Computed values

DFT (PBEsol) run on Li4Sr3SnSiN6 in Cm, No. 8 (remark: doubtful) finished: hole effective mass m_h* harmonically averaged over directions = 1.102 m0
r2SCAN+rVV10 run on Cd3Zn4S7 in R3m finished: hole effective mass m_h* harmonically averaged over directions = 0.543 m0
DFT (PBEsol) run on IrPTe in P213 finished: hole effective mass m_h* harmonically averaged over directions = 0.341 m0, isotropic shear modulus μ (Hill approximation) = 107.5 GPa, Hill Young's modulus E_H = 267.7 GPa, C11 = 364.1 GPa, C12 = 80.78 GPa
DFT (r2SCAN) run on magnesium zinc cadmium telluride (Mg2ZnCdTe4) in Pm, No. 6 finished: hole effective mass m_h* harmonically averaged over directions = 0.396 m0, maximum zone-centre vibrational frequency of the computational cell = 262.4 cm⁻¹, alloy formation enthalpy from the Pmn21 parent compounds MgCdTe2 and MgZnTe2 = 3.648 meV per atom
DFT-LDA run on lithium hafnium iodide (Li2HfI6) in P-31m, No. 162 finished: hole effective mass m_h* harmonically averaged over directions = 0.492 m0, isotropic shear modulus μ (Hill approximation) = 12.17 GPa, Hill Young's modulus E_H = 30.29 GPa, C11 = 45.08 GPa, C12 = 12.64 GPa
r2SCAN+rVV10 run on barium strontium lead bromide (BaSrPb2Br8) in P-1, No. 2 finished: hole effective mass m_h* harmonically averaged over directions = 1.132 m0, maximum zone-centre vibrational frequency of the computational cell = 157.3 cm⁻¹, alloy formation enthalpy from the C2/m parent compounds SrPbBr4 and BaPbBr4 = 1.798 meV per atom
mBEEF run on Cu2CdSiS2Se2 in Fmm2 finished: hole effective mass m_h* harmonically averaged over directions = 0.541 m0
DFT (PBEsol) run on Hf2SnGeO8 in Cmmm, No. 65 finished: hole effective mass m_h* harmonically averaged over directions = 1.721 m0, isotropic shear modulus μ (Hill approximation) = 106.1 GPa, Hill Young's modulus E_H = 273.8 GPa, VRH Poisson's ratio = 0.290, longitudinal wave speed c_L in a polycrystal = 6.662 km/s